First-principles data

C₁₈H₁₀Cl₂ (space group P1̄)
functional: LDA
hole effective mass mh* harmonically averaged over directions: 3.301 m_0

NbNi2Al8 (space group Immm), +4.5% biaxial strain in the (100) plane, other dimensions held
functional: r2SCAN+rVV10
theoretical E_gap: 0.0 eV

H₄MnBi₃NS₆ (space group R3)
functional: HISS
total magnetic moment per atom: 0.3 μ_B/atom

ordered Sn₀.₁₈₇₅Ge₀.₇₅Si₀.₀₆₂₅ (space group R3m)
functional: SevenNet-l3i5 (machine-learned potential)
elastic stiffness constant C44: 19.96 GPa
isotropic Poisson ratio (VRH): 0.326
Vickers hardness (empirical model): 3.259 GPa
aggregate compressional wave velocity VP: 4.042 km/s
transverse elastic wave velocity in the polycrystal: 2.055 km/s
Debye temperature from elastic constants: 232.9 K

Pt₂IrNiSi₄ (space group Pm)
functional: LDA
near-Fermi-level density of states (DOS, window half-width ≈ 0.2 eV): 0.250 states/eV per atom

SrPb₄O₅ (space group C2/m)
functional: PBEsol
atomic volume: 17 Å^3/atom

La₃BiSe₂ (space group P3̄m1)
functional: PET-OMat-S (machine-learned potential)
remark: without LO-TO splitting
highest Γ-point phonon frequency: 161 1/cm

pyrochlore calcium pyrotantalate, +2% biaxial strain parallel to (001), zero out-of-plane strain
functional: r2SCAN
me*: 0.73 m_0

ordered Ga₀.₆₂₅Al₀.₃₇₅Se₀.₈₇₅S₀.₁₂₅ (space group P3m1)
functional: r2SCAN+D3(BJ)
formation energy: -0.8 eV atom⁻¹

Hf₂CN (space group C2/m), P = 4.5 GPa
functional: PBEsol
atomic volume: 12 Å^3/atom

ordered Hf₀.₅Ti₀.₅SnS₄ (space group C2/m)
functional: WC
remark: doubtful: the gap is so narrow that the bands may be crossed or inverted
theoretical E_gap: 0.1 eV

WMo₂Co (space group R3̄m)
functional: r2SCAN
total magnetic moment per atom: 0.4 μ_B/atom

ordered PbAgBiSe₁.₅S₁.₅ (space group Pm)
functional: MACE-MPA-0 (machine-learned potential)
remark: without LO-TO splitting
highest Γ-point phonon frequency: 249 1/cm

Fe3PtNi2 (space group Cmmm), +1.2% shear strain between [001] and [100]
functional: PBEsol
near-Fermi-level density of states (DOS, window half-width ≈ 0.2 eV): 0.625 states/eV per atom
spin polarisation in the vicinity of the Fermi level: -39.35 %
maximum spin magnetic moment on a single atom: 2.696 μB
elastic strain energy: 0.741 meV atom⁻¹
shear stress component: 1.683 GPa

WTi2O6 (space group P-31m)
functional: r2SCAN
theoretical E_gap: 0.0 eV

nine-layer rhombohedral barium ruthenate, ε_[11̄00] = -0.75%, uniaxial
functional: LDA
near-Fermi-level density of states (DOS, window half-width ≈ 0.4 eV): 0.602 states/eV per atom

ordered Sn₀.₅Ge₀.₅Pb₂ (space group P3m1)
functional: PET-OMAD-S (machine-learned potential)
formation energy: 0.3 eV atom⁻¹

WRu₃FeSi₅ (space group P4mm)
functional: r2SCAN
near-Fermi-level density of states (DOS, window half-width ≈ 0.2 eV): 0.399 states/eV per atom

YAgSi (space group P6₃/mmc)
functional: PET-OMat-S (machine-learned potential)
lowest q = 0 optical phonon frequency ν_opt (minus sign if imaginary): -102.8 1/cm

copper zinc silicon selenide (space group Pmn2₁), ε_biax = +1% in the (010) plane
functional: HSE06
theoretical E_gap: 1.7 eV
expt.: unstrained Cu2ZnSiSe4 (orthorhombic, wurtzite-derived, Pmn21): band gap = 2.2 eV

HZnOF (space group Pmn2₁)
functional: HSE06
theoretical E_gap: 4.7 eV
expt.: HZnOF (Pna21): optical gap = 3.25 eV (298 K, indirect transition assumed, UV-Vis Tauc plot)

FeRhCu₂ (space group P4/mmm)
functional: PBEsol
atomic volume: 12 Å^3/atom

SbSe₂ (space group R3̄m)
functional: OFR2
near-Fermi-level density of states (DOS, window half-width ≈ 0.2 eV): 0.647 states/eV per atom

Cs₂Na₂HfSe₄ (space group C222)
functional: r2SCAN
atomic volume: 37 Å^3/atom